First-principles data

[r2SCAN+rVV10] Si2H6 adsorbed on fluorinated monoclinic HfO2(-111), with 18.3 F per nm², coverage 0.76 per nm², intact (remark: the surface is metastable, as it has a lower form): deformation energy of the surface = 0.15 eV, deformation energy of the adsorbate = 0.05 eV, interaction energy of the strained adsorbate and surface in the distortion/interaction analysis = -0.63 eV, nonlocal dispersion contribution to the adsorption energy = -0.30 eV